RaMg(CO3)2 (R-3m) / r2SCAN meta-GGA / mean Bader charge (Ra) 1.72 e / mean Bader charge (Mg) 1.79 e / mean Bader charge (C) 2.37 e / mean Bader charge (O) -1.38 e